Simulation summary

HSE06 gives GaAl3N3As (space group P3m1) (-2.4% biaxial strain in the (0001) plane, other dimensions held) (remark: without LO-TO splitting) a highest phonon wavenumber at q = 0 (without LO–TO splitting) of 758 1/cm.

r2SCAN predicts that LuCo2Ge2 (space group I4/mmm) (-1.5% uniaxial strain along [001]) has a lowest q = 0 optical phonon frequency ν_opt (minus sign if imaginary) of 106.6 1/cm.

WC predicts that tetragonal MnAg2AuS4 (space group #121) has a net magnetic moment μ of 0.25 μ_B/atom.

Experiment gives Cs2PuBr6 (Fm-3m) a formation enthalpy of -1697.4 kJ/mol (single crystal, 298.15 K). r2SCAN gives Cs2PuBr6 (space group P-3m1) (remark: doubtful: it includes the strain energy of another functional's geometry) an E_form of -2.03 eV/atom.

SevenNet-0 (machine-learned potential) predicts that VCrNi8 (space group P4/m) (-2.4% biaxial strain in the (001) plane) has an atomic volume of 10.8 Å3/atom.

AM05 gives orthorhombic Co3Al2Ge2 (space group #71) ((100) plane strained biaxially by +1%) a N(E) within ~0.2 eV of E_F of 0.468 states/eV per atom.

PBEsol gives tetragonal Rb3TlCl4 (space group #139) a hole effective mass (harmonic mean over directions) of 0.631 m₀, a modulus of rigidity (Hill average) of 8.33 GPa, a modulus of elasticity (Hill average) of 21.68 GPa, a C11 of 42.01 GPa and a C12 of 6.18 GPa.

LDA predicts that hexagonal NaIrTe2 (space group #194) ((0001) plane strained biaxially by +1.5%) has an atomic volume of 25.3 Å3/atom.

PBEsol predicts that cubic Cu3Ge (space group #221) has a N(E) within ~0.2 eV of E_F of 0.311 states/eV per atom, a mean magnitude of the group velocity on the Fermi surface of 9.808 10⁵ m/s, a directionally averaged bare plasma frequency of 8.332 eV and a directionally averaged resistivity–mean free path product of 7.327 10⁻¹⁶ Ω m².

PET-OMAD-S (machine-learned potential) predicts that orthorhombic Y2S2Se (space group #71) (+4.5% shear, axes [010] and [100]) has a lowest q = 0 optical phonon frequency ν_opt (minus sign if imaginary) of 58.27 1/cm.

r2SCAN gives orthorhombic TiNi (space group #62) (keeping the TiIr lattice) (remark: doubtful) an electron-phonon coupling constant λ of 0.294 and an electron mean free path at 300 K of 3.153 nm.

HSE06 predicts that cubic BaNbO3 (remark: without LO-TO splitting) has a highest phonon wavenumber at q = 0 (without LO–TO splitting) of 529 1/cm.

PET-OMAD-S (machine-learned potential) gives tetragonal BaNa2La (space group #123) an E_form of 0.16 eV/atom.

PET-MAD-S 1.6 (machine-learned potential) gives Mo4ZnAlC2 (space group P-6m2) a bulk modulus B of 164 GPa.

PBEsol gives Sc4Mo4Sn3Ge (space group I4mm) a computed band-gap energy of 0.00 eV.

rev-vdW-DF2 predicts that triclinic W3Te2S4 (space group #1) (remark: doubtful: it includes the strain energy of another functional's geometry) has an alloy formation enthalpy from the R3m parent compounds WS2 and WTe2 of 10.81 meV/atom.